Simulation summary

| Crystal | Case | Method | Shortest N-Hf bond length between adsorbate and surface [Å] | Length of the shortest O-H···N H-bond, measured from the surface H atom to the acceptor [Å] | Largest change in d(Zr–N) from the free to the adsorbed molecule [Å] | Largest change in d(C–N) from the free to the adsorbed molecule [Å] | Largest change in d(Zr–C) from the free to the adsorbed molecule [Å] |
|---|---|---|---|---|---|---|---|
| ZrCp(NMe2)3 adsorbed on hydroxylated monoclinic HfO2(-111), with 2.3 terminal OH and 2.3 bridging OH per nm² | molecular adsorption, coverage 0.76 nm⁻² | r²SCAN+rVV10 | 2.41 | 2.28 | 0.211 | 0.041 | -0.034 |